Simulation summary

MACE-MPA-0 (machine-learned potential) gives monoclinic HfMoN6Zr4 (space group Pm) a volume of 11.9 Å³ per atom. vdW-DF3-opt2 predicts that an orthorhombic Ru3Sc2Si3Ti(010) slab (space group Amm2) (17.4 Å film) (remark: doubtful: it includes the strain energy of another functional's geometry) has a surface energy of 2.43 J/m².